DFT results

Task: estimate the mBEEF result for Fe7GaAl4(10-10) (#164) (10.5 Å thin film).
Answer: work function 4.45 eV

Q: What does hybrid DFT (HSE06) give for MgAg3(0001) (#194) (4.7 Å thin film)?
A: The density of states within about 0.2 eV of the Fermi energy is 0.281 states/eV per atom.